Compound & Case & Theory & Remark & Result \\
\hline
amorphous HfO2 with 6.7 OH per nm² & C atom (bonded to 3 H and N; one of 6 alike) of intact adsorbed Al(NMe2)3, coverage 0.84 per nm² & PBEsol ΔSCF on r²SCAN+rVV10 geometries & not checked against measurements; one small patch, and a learned potential made the glass; at best metastable, as a reacted form is lower & C 1s binding energy shift relative to C bonded to 3 H and N in gas-phase Al(NMe2)3 -1.15 eV \\
Cl-terminated Si(100)-(2×1) (one Cl per dimer atom) & C atom (in C4H11N; bonded to 3 H and C; one of 3 alike) of reacted tBuNH2 (bonded to the surface, from which Cl came loose), coverage 0.85 per nm² & HSE06 ΔSCF on r²SCAN+rVV10 geometries & not checked against measurements; other products may be lower & core-level C 1s binding-energy shift (relative to C bonded to 3 H and C in gaseous tBuNH2) 0.00 eV \\